Task: estimate the r2SCAN+rVV10 result for SiMeCl3 adsorbed on bare monoclinic ZrO2(-111) (coverage 0.75 per nm², intact) (remark: at best metastable, as a reacted form is lower in r2SCAN+rVV10).
Answer: deformation energy of the surface 1.00 eV, deformation energy of the adsorbate 2.24 eV, interaction energy of the deformed adsorbate and surface -4.70 eV and nonlocal dispersion term of the adsorption energy -0.50 eV

Task: estimate the r2SCAN+rVV10 result for W(NtBu)2(NMe2)2 adsorbed on fluorinated rutile TiO2(110), with 5.2 terminal F and 5.2 bridging F per nm² (coverage 0.65 per nm², intact) (remark: the gap nearly closes, so it's sensitive to the cell and method; the surface is metastable, as it has a lower form).
Answer: deformation energy of the surface 1.95 eV, deformation energy of the adsorbate 2.30 eV, interaction energy of the deformed adsorbate and surface -5.72 eV and nonlocal dispersion term of the adsorption energy -0.91 eV